First-principles data

## Bi2Mg2Te5 (P-3m1, #164)
vdW-DF-cx results
density: 6.66 g/cm³
energy above competing phases: 6 meV/atom

## γ-ZrNiH3
DFT (r2SCAN) results
density: 6.45 g/cm³
energy above competing phases: -99 meV/atom
cohesive energy: 3.95 eV/atom
states at Fermi level: 0.25 per eV per atom

## Sr8Bi5As (I-4, #82)
r²SCAN+rVV10 results
density: 6.06 g/cm³
energy above competing phases: 35 meV/atom
cohesive energy: 3.37 eV/atom
states at Fermi level: 0.75 per eV per atom

## ZnBeSi2N4 (I-4, #82)
r²SCAN+rVV10 results
density: 4.19 g/cm³
energy above competing phases: 50 meV/atom
cohesive energy: 5.49 eV/atom

## Cr2ZrO8 (P-3m1, #164)
DFT (r2SCAN) results
density: 3.23 g/cm³
energy above competing phases: -28 meV/atom
cohesive energy: 5.49 eV/atom

## Pb2O(SO4) (C2/m, #12)
DFT (r2SCAN) results
density: 6.95 g/cm³
energy above competing phases: -13 meV/atom
cohesive energy: 4.37 eV/atom
experimental value: density = 6.92 g/cm³ (lanarkite, single crystal, flotation)

## Cd3BeSe4 (P-43m, #215)
r²SCAN+rVV10 results
density: 5.48 g/cm³
energy above competing phases: 37 meV/atom
cohesive energy: 3.08 eV/atom

## CuZn2AlSe4 (I-4, #82)
DFT (r2SCAN) results
density: 5.03 g/cm³
energy above competing phases: 2 meV/atom
cohesive energy: 3.37 eV/atom

## TbB (R-3m)
r²SCAN+rVV10 results
density: 8.28 g/cm³
energy above competing phases: 32 meV/atom
states at Fermi level: 0.62 per eV per atom

## CdRe2O8 (P-3m1)
DFT (r2SCAN) results
density: 5.09 g/cm³
energy above competing phases: -142 meV/atom
cohesive energy: 5.25 eV/atom
experimental value: CdRe2O8 (phase not stated): density = 5.99 g/cm³

## CuTa2Te4 (Pm, #6)
DFT (r2SCAN) results
density: 8.99 g/cm³
energy above competing phases: 49 meV/atom
cohesive energy: 4.46 eV/atom
states at Fermi level: 0.42 per eV per atom

## Ta2Be3Al (P63/mmc)
DFT (r2SCAN) results
density: 9.21 g/cm³
energy above competing phases: -10 meV/atom
cohesive energy: 5.47 eV/atom
states at Fermi level: 0.53 per eV per atom